First-principles data

r²SCAN on r²SCAN+rVV10 geometries predicts that a surface Mo atom (bonded to H and 10 Mo, and to N of the adsorbate; 0.1 Å above the adsorbate-free surface's top heavy atom) beside the adsorbed product of the step NH3 → NH2* + H* (NH3 dissociates at a bond to H) on bare Mo(110) (coverage 0.89 per nm²) (remark: the product may have lower forms) has a ground-state q_Bader(Mo) of 0.41 e and a Bader charge of Mo with the core hole (hole charge included) of -0.04 e.

r2SCAN meta-GGA gives a defect pair of a F interstitial and a P atom occupying a N lattice site (F_i–P_N) in GaN (defect charge of +3) a Bader partial charge q on one gallium atom lying 4.1 Å from the defect center of 1.64 e and a Bader partial charge q on one gallium atom lying 4.8 Å from the defect center of 1.55 e.

r2SCAN meta-GGA predicts that a Rh atom occupying a Zr lattice site (RhZr) in monoclinic ZrO2 (total magnetization (μB): 1 for q = -4, 0 for q = -5, metastable minimum for q = -5) (remark: one charge is never the lowest (negative U); it has rearranged away from the named sites; one charge would lose its carrier to a band) has a mass-weighted displacement ΔQ between charge states -4 and -5 of 8.74 amu^½ Å and a largest atom displacement on changing charge state, -4/-5 of 0.76 Å.

rev-vdW-DF2 gives the band of the torsion of NH2 bonded to Al (mixed with the wag of NH2 bonded to Al; the higher in wavenumber of 2 such; one mode per cell) on AlN(0001), with NH2 on three in four of the top Al atoms and NH3 on the rest (1.0 nm² cell) (remark: the slab has an unscreened polarization field) a band position (harmonic approximation) of 610 cm-1.

r²SCAN + transition-state theory with a kT/h prefactor gives a Ga dangling bond with two As and one O back-bond near the Al2O3/Ga-terminated GaAs(001) interface (0.8 Å into the GaAs from interface 1, the upper cation-terminated (001) face of GaAs against Al2O3, total charge +1, reaction: Ga-H → bare Ga + H in a nearby bond) (remark: one path at one site in one model; the bonds that change differ from those named; the products have a lower arrangement; not checked against measurements) a log10(k_rev/s⁻¹) with zero-point energy correction at 125 °C of 10.8 and a log10(k_rev/s⁻¹) with zero-point energy correction at 400 °C of 11.9.

HSE06 (relaxed in HSE06) predicts that fluorine substituting for oxygen in amorphous indium gallium zinc oxide (In:Ga:Zn = 2:1:3) (n-type limit (EF at the CBM), chemical potentials set by ½F2 and ½O2, original first shell of the O site: Zn at 1.89 Å, In at 2.05 and 2.12 Å) (remark: a learned potential made the glass; not checked against measurements; one site in one model; includes a lasting rearrangement of the glass) has a formation energy in charge state -1 of 0.32 eV.

r²SCAN ΔSCF on r²SCAN+rVV10 geometries gives a surface Si atom (bonded to 2 Si and 4 Ti, and to Si of the adsorbate; 0.2 Å below the adsorbate-free surface's top heavy atom) beside intact adsorbed trisilylamine on bare C54-TiSi2(001) (coverage 0.64 per nm²) (remark: its lab check passed, but had no case like this; the thin slab distorts; the surface is metastable, as it has a lower form; at best metastable, as a reacted form is lower; a bond of the surface opens) a Si 2p3/2 binding energy (referenced to the Fermi level, calibrated to one measured line) of 98.94 eV, a XPS chemical shift of Si 2p3/2 from the substrate component of -0.03 eV, an initial-state contribution to the Si 2p3/2 core-level shift relative to the substrate peak of 0.09 eV and a final-state relaxation term in BE(Si 2p3/2) − BE(substrate Si 2p3/2) of -0.12 eV.

ωB97M-V//ωB97X-D3(BJ) predicts that the dissociation of OsCl⁻ into Os⁻ and Cl in the gas phase (remark: not checked against measurements; includes a large, rough spin-orbit shift) has an energy of dissociation at 0 K of 4.50 eV.

optB88-vdW//rev-vdW-DF2 gives tetragonal Mo3B2 in P4/mbm, no. 127 (remark: not checked against measurements) a free energy of formation at 200 °C from harmonic phonons of -0.360 eV/atom, a free energy of formation at 300 °C from harmonic phonons of -0.362 eV/atom and a free energy of formation at 400 °C from harmonic phonons of -0.364 eV/atom.

ωB97M-V/SMD//B3LYP-D4 gives the aqueous reaction H3PO4 + H6O10Si6 (SMILES O[Si]12O[SiH]3O[SiH]4O[SiH](O3)O[SiH](O[SiH](O4)O1)O2) → H9O14PSi6 (SMILES O=P(O)(O)O[Si]1(O)O[SiH]2O[SiH]3O[SiH](O)O[SiH](O3)O[SiH](O2)O1) (purely implicit solvation in pure water, undissociated molecules at 1 M) (remark: checked against only a few measurements) a free energy of reaction ΔGr (T = 25 °C) of 24.6 kJ/mol and an electronic energy difference ΔEel (products minus reactants) of -28.8 kJ/mol.

r²SCAN+rVV10 on rescaled rev-vdW-DF2 geometries predicts that a single Br_Al defect 4.0 Å beneath the Al-terminated Al3Ta(110) surface (remark: the same calculation in rev-vdW-DF2 missed its lab check on pure metals) has a Br-for-Al substitutional energy with μ(Br) = E(HBr, gas) − ½E(H2, gas) and μ(Al) = E(solid Al) per atom of 4.33 eV.

LAK + defect scattering theory gives a H interstitial (H_i) in cubic Au in Fm-3m, no. 225 a specific residual resistivity (dilute limit) of 1.81 μΩ cm per at.%.

LAK on r²SCAN geometries gives an In atom (bonded to 5 O; 3.48 Å from the defect) at an O vacancy holding two H (charge 0; as two H on metals; the missing O was bonded to 1 In, 1 Ga and 2 Zn; nearest metals Zn at 2.0 Å, Zn at 2.0 Å, Ga at 2.5 Å, In at 2.8 Å and Zn at 3.1 Å) in a-In–Ga–Zn–O with cation ratio In:Ga:Zn = 2:1:2 (remark: such values missed their lab check, which had only other elements; a learned potential made the glass; includes a lasting rearrangement of the glass) a ¹¹⁵In quadrupole coupling C_Q (eQV_zz/h) of 180 MHz.

BEEF-vdW on rev-vdW-DF2 geometries predicts that an ordered monolayer of the carboxylic acid C19H38O2 (R-COOH → RCOO* + H*, R = octadecyl, H* on a surface anion) on bare anatase TiO2(101) (2.58 molecules per nm², 1 per cell) (remark: this kind of calculation missed its lab check; such changes were mostly too negative) has a Φ_coated − Φ_uncoated (step in E_vac at zero band bending) of -1.01 eV.

RPBE//rev-vdW-DF2 gives BH2Cl adsorbed on the Rh(111) surface (remark: the same calculation in rev-vdW-DF2 missed its lab check; some starts fell apart, so it may be short-lived) an adsorption energy E_ads (negative = bound) of -1.44 eV and a formation energy relative to BH3(g), HCl(g) and H2(g) of -2.32 eV.

PBEsol on r²SCAN+rVV10 geometries gives lutetium substituting for aluminum at the 180-degree domain wall on (21-30) in wurtzite AlN (IDB*, kink density 1 per 2.5 cells, wall displacement via kink migration, charge 0, wall coverage one defect per 82 Å²) (remark: not checked against measurements) a domain-wall binding energy of the defect (positive = bound) of 0.045 eV and a magnitude of the energy change of the defect from one domain to the other of 0.000 eV.

PBEsol + Boltzmann transport with a constant mean free path gives orthorhombic Sn4La3 in Cmcm, no. 63 (structure optimized with r2SCAN, axes chosen so that c > b > a) (remark: the same calculation in r2SCAN missed its lab check) an effective carrier density derived from the magnitude of the averaged Hall coefficient at 295 K of 0.651 ×10²² cm⁻³ and a Hall mobility at 295 K divided by the mean free path in nm of 2.60 cm² V⁻¹ s⁻¹.

HSE06//r²SCAN+rVV10 predicts that initially clean beta-Si3N4(10-10) after adsorption of 4.5 × 10¹⁴ HF molecules/cm² (surface unit cell of 1.32 nm²) (remark: a rebuilt layer, which a real surface needn't reach) has a valence band maximum of the slab's upper half relative to vacuum of -7.05 eV and a lowest empty level of the top half of the slab, measured from vacuum of -1.41 eV.

r2SCAN meta-GGA predicts that the [1-10](332) symmetrical tilt boundary in β-tin (remark: r2SCAN puts another bulk phase lower) has a distance from the centre of the largest interstitial void to the nearest atomic nucleus of 2.63 Å.

ωB97X-D3(BJ) gives the reactant complex of the gas-phase reaction SiCl3(CH2CH2CH3) + Si(O)(OSiH3)3 → SiCl3(CH2CHCH3) + Si(OH)(OSiH3)3 (doublet; second reactant: a molecular model of a non-bridging oxygen, which is an Si-O radical; surface modeled: silica) a C–H distance (bond broken in the reaction) of 1.10 Å, a Mayer bond order of the C–H bond broken in the reaction of 0.95, a separation of the oxygen and hydrogen atoms between which the reaction forms a bond of 2.77 Å and a Mayer bond order of the new O–H bond made by the reaction of 0.00.

rev-vdW-DF2 on r²SCAN+rVV10 geometries predicts that the reaction Si-O + H2O → Si-OH + H-O of one molecule with one Si-O bond in vitreous SiO2 (for one representative 1.63 Å Si–O bond, attacked Si coordinated by 4 O, leaving O by 2 Si, Si–O–Si angle 142°) (remark: the same calculation in r2SCAN+rVV10 missed its lab check on reaction energies; a learned potential made the glass) has a ΔrE relative to the infinitely separated molecule and glass, negative if exoergic of 0.47 eV.

LAK on r²SCAN geometries predicts that an In atom (neighbours O at 2.03, 2.05, 2.10 and 2.12 Å; nearest metal In at 3.18 Å; 2.35 Å from the defect) at an O vacancy (charge +1; the missing O was bonded to 4 In; nearest metals In at 2.0 Å, In at 2.3 Å, In at 2.4 Å, In at 2.6 Å and In at 3.7 Å) in a-In–Ga–Zn–O with cation ratio In:Ga:Zn = 5:1:3 (remark: a learned potential made the glass; it may ionize in a larger cell; this form is never the stable one in HSE06) has a s-projected atomic spin population (PAW sphere) of 0.003 electrons, a spin-up minus spin-down p occupancy of the atom's PAW sphere of 0.000 electrons and an on-site d spin population (PAW sphere) of 0.003 electrons.

PBEsol on rescaled r²SCAN geometries predicts that an unsupported (100) film with a thickness of 1.1 nm, made of cubic CoSi in P2_13, no. 198 (ordered adsorption of 5.2 O atoms per nm² on the upper surface of a film 20 atomic layers thick, both surfaces ending in Co/Si and cut 0.87 Å above the next Co/Si layer, current flow at 300 K along the in-plane <100> direction that conducts better) (remark: not checked against measurements; for the clean film: functionals differ widely on its moments) has a ballistic conductance normalised by that of the bare film for the same transport direction of 0.727.

DFT (PBEsol) predicts that an unsupported (110) film with a thickness of 0.8 nm, made of cubic AlCo in Pm-3m, no. 221 (4 layers of atoms, upper face decorated with ordered fluorine adatoms at an areal density of 8.9 nm⁻²) (remark: not checked against measurements) has a surface binding energy per adsorbed F atom with respect to ½ F2 (negative if favourable, not ZPE-corrected) of -3.72 eV.